Calculated properties

Task: estimate the r²SCAN+rVV10 result for orthorhombic Na2PtO2(010) grown on trigonal ZrS2(0001).
Answer: work of interfacial separation 0.701 J/m2, minimum distance across the interface d_min 2.84 Å and interfacial dipole -1.83 eV

Task: estimate the r²SCAN+rVV10 result for monoclinic Y2MoO6(100) grown on tetragonal Ca4Sb2O(001).
Answer: work of interfacial separation 1.04 J/m2, minimum distance across the interface d_min 2.24 Å and interfacial dipole -0.145 eV

Q: What does r²SCAN+rVV10 give for L21 Co2FeAl(111) grown on NaCl-type LaBi(100)?
A: The work of interfacial separation is 2.13 J/m2, the minimum distance across the interface d_min is 2.65 Å and the contact potential difference Φ(Co2FeAl) − Φ(LaBi) is 0.119 eV.

Q: What does r²SCAN+rVV10 give for tetragonal CaO2(001) grown on hexagonal MoSe2(0001)?
A: The work of interfacial separation is 0.364 J/m2, the minimum distance across the interface d_min is 2.99 Å and the interfacial dipole is -0.0378 eV.

Q: What does r²SCAN+rVV10 give for Pnma LaInO3(001) on Fddd SrN6(011)?
A: The work of interfacial separation is 1.19 J/m2, the minimum distance across the interface d_min is 2.40 Å and the interfacial dipole is -0.543 eV.

Q: What does r²SCAN+rVV10 give for cubic KBr(100) grown on tetragonal Si3Ge(112) [diamond structure (110)]?
A: The work of interfacial separation is 0.193 J/m2, the minimum distance across the interface d_min is 3.46 Å and the interfacial dipole is -0.483 eV.

Q: What does r²SCAN+rVV10 give for hexagonal YB2(10-11) grown on hexagonal Ru(0001)?
A: The work of interfacial separation is 3.82 J/m2, the minimum distance across the interface d_min is 2.23 Å and the contact potential difference Φ(YB2) − Φ(Ru) is -1.87 eV.

Task: estimate the r²SCAN+rVV10 result for α-W(100) grown on orthorhombic TiSi(210).
Answer: work of interfacial separation 4.32 J/m2, minimum distance across the interface d_min 2.40 Å and contact potential difference Φ(W) − Φ(TiSi) 0.0192 eV

Task: estimate the r²SCAN+rVV10 result for tetragonal RbN3(112) grown on tetragonal Cu2HgSiTe4(110), lattice match 2.
Answer: work of interfacial separation 0.426 J/m2, minimum distance across the interface d_min 1.93 Å and interfacial dipole -1.63 eV

Task: estimate the r²SCAN+rVV10 result for tetragonal Sn(100) grown on antifluorite K2Te(111) (remark: this method failed a lab check: work of separation).
Answer: work of interfacial separation 0.433 J/m2

Q: What does r²SCAN+rVV10 give for cubic BaO(100) grown on monoclinic Ta2O5(110)?
A: The work of interfacial separation is 1.57 J/m2, the minimum distance across the interface d_min is 1.93 Å and the interfacial dipole is -2.74 eV.

Q: What does r²SCAN+rVV10 give for tetragonal CuAl2(101) grown on orthorhombic RuGa2(111), lattice match 2 (remark: this method failed a lab check: work of separation)?
A: The work of interfacial separation is 2.94 J/m2.

Task: estimate the r²SCAN+rVV10 result for rock salt-type BaO(110) covered by Au(111) (remark: this method failed a lab check: a work of adhesion's change between two substrates).
Answer: work of separation (WoS) 0.970 J/m2, metal–substrate work of adhesion W_a (not exceeding 2σ_metal) 0.973 J/m2 and θ_c 102 °

Q: What does r²SCAN+rVV10 give for orthorhombic AlInN2(100) [wurtzite (11-20)] grown on orthorhombic MgB7(001)?
A: The work of interfacial separation is 3.40 J/m2, the minimum distance across the interface d_min is 1.54 Å and the interfacial dipole is -0.770 eV.

Q: What does r²SCAN+rVV10 give for α-Al(100) grown on bcc Li(100), lattice match 2?
A: The work of interfacial separation is 1.75 J/m2, the minimum distance across the interface d_min is 2.72 Å and the contact potential difference Φ(Al) − Φ(Li) is 1.31 eV.

Task: estimate the r²SCAN+rVV10 result for η′-Cu6Sn5(100) grown on fcc Cu(110), lattice match 2.
Answer: work of interfacial separation 2.50 J/m2, minimum distance across the interface d_min 2.44 Å and contact potential difference Φ(Cu6Sn5) − Φ(Cu) 0.00225 eV

Task: estimate the r²SCAN+rVV10 result for cubic NbC(100) grown on tetragonal TaMoN(001).
Answer: work of interfacial separation 3.47 J/m2, minimum distance across the interface d_min 2.27 Å and contact potential difference Φ(NbC) − Φ(TaMoN) 0.997 eV

Q: What does r²SCAN+rVV10 give for P63/mmc LiO(10-10) on P63mc AlN(10-10)?
A: The work of interfacial separation is 1.16 J/m2, the minimum distance across the interface d_min is 1.85 Å and the interfacial dipole is -2.31 eV.

Task: estimate the r²SCAN+rVV10 result for bcc Na(111) grown on trigonal Ti3O(0001).
Answer: work of interfacial separation 1.29 J/m2, minimum distance across the interface d_min 3.02 Å and contact potential difference Φ(Na) − Φ(Ti3O) -2.03 eV

Task: estimate the r²SCAN+rVV10 result for marcasite-type CuSe2(010) grown on tetragonal La2O2Te(103) (remark: this method failed a lab check: work of separation).
Answer: work of interfacial separation 0.582 J/m2

Q: What does r²SCAN+rVV10 give for orthorhombic SrBi2Ta2O9(100) grown on tetragonal AlGaAs2(001) [zincblende (100)]?
A: The work of interfacial separation is 1.25 J/m2, the minimum distance across the interface d_min is 1.93 Å and the interfacial dipole is 0.617 eV.

Task: estimate the r²SCAN+rVV10 result for cubic Ni3Ge(110) grown on orthorhombic GeSe(100) (remark: this method failed a lab check: work of separation).
Answer: work of interfacial separation 2.71 J/m2

Q: What does r²SCAN+rVV10 give for C2/c Cu6Sn5(100) on Fm-3m Pt(111)?
A: The work of interfacial separation is 3.24 J/m2, the minimum distance across the interface d_min is 2.50 Å and the contact potential difference Φ(Cu6Sn5) − Φ(Pt) is -1.22 eV.

Q: What does r²SCAN+rVV10 give for I-42d MgGeAs2(110) on Fm-3m SrS(100), fit 2?
A: The work of interfacial separation is 0.550 J/m2, the minimum distance across the interface d_min is 2.41 Å and the interfacial dipole is 1.50 eV.

Task: estimate the r²SCAN+rVV10 result for pyrochlore Gd2Ti2O7(110) grown on γ-Sr2GeSe4(010).
Answer: work of interfacial separation 0.908 J/m2, minimum distance across the interface d_min 2.51 Å and interfacial dipole -0.264 eV

Q: What does r²SCAN+rVV10 give for cubic Ge(100) grown on cubic ErNiSb(100)?
A: The work of interfacial separation is 1.83 J/m2, the minimum distance across the interface d_min is 2.22 Å and the interfacial dipole is 0.734 eV.

Task: estimate the r²SCAN+rVV10 result for rhombohedral Ti2O3(01-12) grown on tetragonal CuAl2(110).
Answer: work of interfacial separation 1.50 J/m2, minimum distance across the interface d_min 1.85 Å and contact potential difference Φ(Ti2O3) − Φ(CuAl2) -1.48 eV

Q: What does r²SCAN+rVV10 give for Fm-3m LuS(100) on P-31c Ti3O(0001)?
A: The work of interfacial separation is 2.22 J/m2, the minimum distance across the interface d_min is 2.52 Å and the contact potential difference Φ(LuS) − Φ(Ti3O) is -2.22 eV.

Task: estimate the r²SCAN+rVV10 result for HfO2(−111) (baddeleyite type) covered by Re(0001) (remark: this method failed a lab check: a work of adhesion's change between two substrates).
Answer: work of separation (WoS) 1.60 J/m2, metal–substrate work of adhesion W_a (not exceeding 2σ_metal) 1.60 J/m2 and θ_c 120 °

Q: What does r²SCAN+rVV10 give for orthorhombic Ag2SiO3(001) grown on orthorhombic Rb2ZnCl4(001)?
A: The work of interfacial separation is 0.698 J/m2, the minimum distance across the interface d_min is 2.02 Å and the interfacial dipole is 0.0855 eV.

Task: estimate the r²SCAN+rVV10 result for hexagonal LiO(10-10) grown on cubic Ge(110).
Answer: work of interfacial separation 0.192 J/m2, minimum distance across the interface d_min 2.61 Å and interfacial dipole -1.31 eV

Q: What does r²SCAN+rVV10 give for fcc Rh(111) grown on tetragonal HfO2(101) (remark: this method failed a lab check: work of separation)?
A: The work of interfacial separation is 1.57 J/m2.